Simulation summary

According to SOGGA, CaCuAuSn2 (P2/c) (remark: doubtful: it includes the strain energy of another functional's geometry) has an E_f of -0.43 eV/atom.
According to SevenNet-l3i5 (machine-learned potential), SnSeS (P4/mbm) has an E_f of -0.20 eV/atom.
At the SevenNet-l3i5 (machine-learned potential) level, MnCoB2 (Pmc2_1) shows an E_f of -0.42 eV/atom.
At the r²SCAN+SOC level, Mg2PtPd3 (Cmmm) shows an E_f of -0.58 eV/atom.